First-principles data

| Crystal | System | Theory | Result |
|---|---|---|---|
| gaseous Ni(MeCp)2⁻ | doublet, anion of: bis(methylcyclopentadienyl)nickel | ωB97X-D3(BJ) | shortest Ni-C distance (center to ligand) 2.070 Å; longest Ni-C distance (center to ligand) 2.738 Å; MeCp-Ni-MeCp angle 173 degrees |
| gaseous Ni(vtms)(CO)2⁺ | doublet, cation of: dicarbonyl(vinyltrimethylsilane)nickel | ωB97X-D3(BJ) | shortest Ni-C distance (center to ligand) 1.965 Å; longest Ni-C distance (center to ligand) 2.217 Å; C-Ni-C angle 116 degrees; smallest C-Ni-vtms angle 119 degrees; largest C-Ni-vtms angle 123 degrees |
| gaseous Ni(C2Me2)(CO)3⁻ | doublet, in loosely held pieces, anion of: (2-butyne)tricarbonylnickel | ωB97X-D3(BJ) | shortest Ni-C distance 1.772 Å |
| gaseous Ni(C2Me2)(CO)2 | name: (2-butyne)dicarbonylnickel | ωB97X-D3(BJ) | shortest Ni-C distance (center to ligand) 1.797 Å; longest Ni-C distance (center to ligand) 1.928 Å; C-Ni-C angle 113 degrees; smallest C-Ni-C2Me2 angle 123 degrees; largest C-Ni-C2Me2 angle 124 degrees |